Calculations on tetragonal Ru5VSc2Si2 in P4/mbm, no. 127 with DFT (r2SCAN) yield a plasma frequency of 2.33 eV, a rms Fermi velocity of 2.54 ×10⁵ m/s, a resistivity times mean free path of 26.1 ×10⁻¹⁶ Ω m², a lowest plasma frequency of 1.72 eV, a highest plasma frequency of 3.22 eV and a resistivity times mean free path along best axis of 14.2 ×10⁻¹⁶ Ω m². With DFT (r2SCAN), we obtain for tetragonal Zn8Ni4Sr in I4/mmm, no. 139 a plasma frequency of 5.26 eV, a rms Fermi velocity of 5.83 ×10⁵ m/s, a resistivity times mean free path of 10.9 ×10⁻¹⁶ Ω m², a lowest plasma frequency of 3.94 eV, a highest plasma frequency of 5.80 eV and a resistivity times mean free path along best axis of 9.05 ×10⁻¹⁶ Ω m². With DFT (r2SCAN), we obtain for TaCoAu in Cmcm a plasma frequency of 2.80 eV, a rms Fermi velocity of 3.58 ×10⁵ m/s, a resistivity times mean free path of 23.8 ×10⁻¹⁶ Ω m², a lowest plasma frequency of 1.94 eV, a highest plasma frequency of 3.21 eV and a resistivity times mean free path along best axis of 17.9 ×10⁻¹⁶ Ω m². Calculations on ScMg3Pd4 in P4/mmm with DFT (r2SCAN) yield a plasma frequency of 5.52 eV, a rms Fermi velocity of 7.78 ×10⁵ m/s, a resistivity times mean free path of 13.5 ×10⁻¹⁶ Ω m², a lowest plasma frequency of 2.76 eV, a highest plasma frequency of 6.47 eV and a resistivity times mean free path along best axis of 10.2 ×10⁻¹⁶ Ω m².